According to PET-OMat-S (machine-learned potential), CGe5PbSi4Sn (R3, rhombohedral) has a cell volume per atom of 22 Å³/atom.

At the HSE06 level, a CdO3V(100) slab (Pnma, orthorhombic) (film thickness 7.1 Å) shows a calculated band gap of 2.4 eV.

At the BLYP level, an O6TaTi2(001) slab (P42/mnm, tetragonal) (film thickness 13.4 Å) shows a density of electronic states g(E) within roughly 0.2 eV on either side of the Fermi level of 0.341 states/eV per atom, a spin polarisation near the Fermi level of 27.71 % and a largest local spin magnetic moment μ_spin of 0.579 μ_B.

At the rMS-RPBEl level, ordered InSe0.5S0.5 (P3m1, trigonal) shows a calculated largest eigenvalue gap in the neighborhood of the Fermi level of 0.854 eV and a calculated occupied-unoccupied gap of 0.854 eV.

At the r²SCAN level, a neutral bromine monovacancy (site 2 of 2) in Br6InNaSr2 (R3, rhombohedral) (periodic cell with 30 atoms) shows a total magnetic moment per cell of 1 μ_B and a largest local spin magnetic moment μ_spin of 0.178 μ_B.

At the rVV10 level, substitutional tellurium on the phosphorus site (site 2 of 2) in HgP2 (Cm, monoclinic) (1 out of 24) shows an energy of substitution of 1.2 eV.

At the HSE06 level, CuBiO3 (P21/c) shows a calculated minimum direct band gap of 2.171 eV.

At the HSE06 level, an Au4HfMg3(110) slab (P4/mmm, tetragonal) (film thickness 11.4 Å) shows a workfunction of 4.1 eV.

According to r²SCAN+SOC, an As2CuZr6(10-10) slab (P-62m, hexagonal) (film thickness 12.8 Å) has a workfunction of 3.7 eV.

According to optB88-vdW, the (010) surface of WPt5 (Cmmm) (5.9 Å film) has a density of electronic states g(E) within roughly 0.2 eV on either side of the Fermi level of 1.260 states/eV per atom.

According to HSE06, a Sn2SrZn(010) slab (P21/m, monoclinic) (film thickness 6.8 Å) has a workfunction of 4.0 eV.

At the HSE12s level, a free-standing 2D crystal of Br2FY (P63/mmc, hexagonal) (N = 3 layers) shows an ionization potential of 8.5 eV.